Calculated properties

r2SCAN+U+rVV10 predicts that monoclinic Rb$_3$Cd$_2$FeCl$_9$ (C2/m, #12) has a hole effective mass along a of 21 m_e.
HSE06 hybrid DFT predicts that rhombohedral Bi$_4$Co$_6$O$_{19}$ (R3, #146) has a calculated bandgap of 0.00 eV.
r2SCAN+rVV10 gives monoclinic K$_3$AgNp$_2$Se$_6$ (C2/m, #12) a silver electric field gradient (V$_{zz}$) of 2.03 ×10²¹ V/m² and an Ag-site field-gradient asymmetry parameter of 0.40.
r2SCAN meta-GGA predicts that monoclinic Y$_3$AuGe$_3$ (C2/m, #12) (remark: metallic, and in good metals electrons carry most of the heat) has a B/G of 1.64, a longitudinal sound velocity v$_L$ of 4.72 km s⁻¹, a S-wave velocity V$_S$ of 2.74 km s⁻¹, a mean acoustic wave velocity of 3.04 km s⁻¹, a Debye temperature T$_D$ of 324 K and a minimal lattice thermal conductivity (k$_{min}$) of 0.73 W/m·K.
r2SCAN meta-GGA gives monoclinic K$_2$Tl$_2$IrO$_6$ (C2/m, #12) a mean Ir spin magnetic moment including the spin polarization it induces of 0.99 Bohr magnetons.
r2SCAN meta-GGA predicts that hexagonal Sc$_3$NiRh$_2$In$_3$ (P-62m, #189) has a magnitude of e²qQ/h at the In site of 113 MHz and a highest In NQR frequency of 18.6 MHz.
r2SCAN meta-GGA gives monoclinic niobyl phosphate a calculated bandgap of 3.09 eV.
r2SCAN+rVV10 gives monoclinic Na$_5$AgI$_6$ (C2/m, #12) a cell volume per atom of 31.8 Å3/atom.
r2SCAN meta-GGA predicts that hexagonal LaRh$_2$In (P6$_3$/mmc, #194) has a distance between the nearest rhodium and indium atoms of 2.73 Å and a distance between the nearest lanthanum and rhodium atoms of 3.05 Å.
r2SCAN+rVV10 predicts that monoclinic Au$_3$Sn$_2$Bi$_2$ (C2/m, #12) has an imaginary part of the interband dielectric function at 3 eV of 10 and an imaginary part of the interband dielectric function at 5 eV of 5.4.
HSE06 hybrid DFT gives monoclinic KSrScSi$_2$O$_7$ (P2$_1$/c, #14) a calculated smallest valence-to-conduction band separation at the same k-point of 6.75 eV and a calculated band gap including spin-orbit coupling of 6.75 eV.
r2SCAN meta-GGA predicts that tetragonal La$_2$Sc$_2$Ga$_2$O (I4/mmm, #139) has an average QTAIM charge of La of 1.32 e, an average QTAIM charge of Sc of 1.49 e, an average QTAIM charge of Ga of -2.06 e and an average QTAIM charge of O of -1.51 e.
r2SCAN meta-GGA predicts that orthorhombic Na$_4$VO$_4$(OH) (Pnma, #62) has a G-modulus of 28.2 GPa, an elastic modulus (E) of 71.3 GPa, a Poisson's ratio (μ) of 0.27, a theoretical density of 2.73 g/cm3, a bulk modulus B of 50.4 GPa and an elastic anisotropy (universal index) of 0.14.
r2SCAN meta-GGA predicts that orthorhombic Co$_5$Ni$_6$Pt (Cmmm, #65) has a site-resolved magnetic moment (Pt) of 0.36 Bohr magnetons.
HSE06 hybrid DFT predicts that monoclinic Ca$_2$BiScO$_6$ (P2$_1$/c, #14) has a calculated bandgap of 3.73 eV.
r2SCAN meta-GGA predicts that monoclinic Eu$_2$Mo$_3$O$_{12}$ (europium molybdate) (C2/c, #15) has a magnetization of 0.59 T.
r2SCAN meta-GGA predicts that monoclinic Sc$_4$AsSeS$_2$ (P2/m, #10) has an optical absorption per unit volume of a small spherical particle in water between 400 and 700 nm of 22 μm²/μm³ and an optical absorption per unit volume of a small spherical particle in water between 700 and 1350 nm of 17 μm²/μm³.
r2SCAN meta-GGA predicts that Ca2NiIrSn4 (Amm2) has a ρλ along the worst axis of 24.0 ×10⁻¹⁶ Ω m².
r2SCAN+rVV10 predicts that iron-57 Mössbauer spectra of monoclinic C$_{12}$H$_{12}$FeN$_{10}$O$_2$ (P2$_1$/c, #14) has a Fe isomer shift δ (vs. α-Fe) of 0.48 mm/s, a quadrupole splitting ΔE$_Q$ of Fe of 1.39 mm/s, an iron electric field gradient (V$_{zz}$) of 8.16 ×10²¹ V/m² and a Fe-site field-gradient asymmetry parameter of 0.38.
r2SCAN meta-GGA gives monoclinic BaRh$_4$S$_8$ (C2/m, #12) an average QTAIM charge of Ba of 1.48 e, an average QTAIM charge of Rh of 0.61 e and an average QTAIM charge of S of -0.49 e.
r2SCAN+rVV10 predicts that monoclinic Y$_6$Bi$_2$TeSe$_3$ (C2/m, #12) has a plasma energy of 3.19 eV, an RMS Fermi velocity of 5.29 ×10⁵ m/s, a product of electrical resistivity ρ and carrier mean free path λ of 26.9 ×10⁻¹⁶ Ω m², a plasma frequency along the direction where it is lowest of 2.73 eV, an ω$_p$,max of 3.50 eV and a figure of merit ρλ along the optimal transport axis of 22.8 ×10⁻¹⁶ Ω m².
r2SCAN shifted to the HSE06 gap gives Dy4B6O15 (C2/c) (remark: 4f levels left out) an E$_{onset}$ (direct absorption, α = 1/μm) of 7.54 eV, a calculated absorption threshold measured from the band-gap energy of 0.33 eV, an E$_{onset}$ (direct absorption, α = 10/μm) of 8.09 eV, an α at 589 nm (direct transitions only) of 0.00 per μm and an ideal solar cell efficiency for a 0.5 μm thick absorber with direct absorption only of 0.0 %.
r2SCAN meta-GGA predicts that BaPd2Pt (R-3m) has a cell volume per atom of 20.4 Å3/atom.
r2SCAN meta-GGA predicts that trigonal Cs$_3$BiSb$_2$O$_6$ (P-3m1, #164) has a ⟨V$_{Bader}$⟩(Cs) of 34.4 Å³, a ⟨V$_{Bader}$⟩(Bi) of 17.6 Å³, a ⟨V$_{Bader}$⟩(Sb) of 28.4 Å³ and a ⟨V$_{Bader}$⟩(O) of 16.4 Å³.
r2SCAN meta-GGA predicts that the rubidium potassium protactinium oxide RbKPaO₄ (I4mm, no. 107) has a cell volume per atom of 19.1 Å3/atom.
r2SCAN meta-GGA predicts that rhombohedral Zn$_2$InSbO$_6$ (R3, #146) has a ⟨V$_{Bader}$⟩(Zn) of 9.4 Å³, a ⟨V$_{Bader}$⟩(In) of 11.5 Å³, a ⟨V$_{Bader}$⟩(Sb) of 9.1 Å³ and a ⟨V$_{Bader}$⟩(O) of 12.3 Å³.
r2SCAN meta-GGA predicts that monoclinic Ti$_{16}$C$_5$N$_3$ (Cm, #8) has an occupation n_3d per Ti atom of 2.8, an occupied Ti 3d band center relative to the Fermi level of -2.11 eV, an occupation n_2p per C atom of 3.4, an occupied C 2p band center relative to the Fermi level of -3.67 eV, an occupation n_2p per N atom of 4.1 and an occupied N 2p band center relative to the Fermi level of -5.42 eV.
r2SCAN meta-GGA predicts that tetragonal VPt$_6$Sn (P4/mmm, #123) has a total DOS at the Fermi energy calculated with SOC of 0.51 per eV per atom.
r2SCAN+rVV10 gives monoclinic CsRbSnTeSe$_2$ (C2/m, #12) an occupation n_5p per Sn atom of 2.1, an occupation n_5s per Te atom of 1.8, a tellurium 5s band centre (filled states only, valence band top at zero) of -9.68 eV, an occupation n_5p per Te atom of 4.8, a tellurium 5p band centre (filled states only, valence band top at zero) of -0.83 eV and an occupation n_4p per Se atom of 4.8.
r2SCAN+rVV10 gives monoclinic RbPuGeTe$_3$ (P2$_1$/m, #11) a calculated smallest valence-to-conduction band separation at the same k-point of 0.55 eV and a calculated band gap including spin-orbit coupling of 0.39 eV.
r2SCAN meta-GGA gives tetragonal La$_2$Pd$_3$Ga$_4$Ge (P-4m2, #115) a ρλ along the worst axis of 40.4 ×10⁻¹⁶ Ω m².
r2SCAN+U gives MgFeRhO4 (P4122) a rhodium electric field gradient (V$_{zz}$) of -0.80 ×10²¹ V/m² and a Rh-site field-gradient asymmetry parameter of 0.17.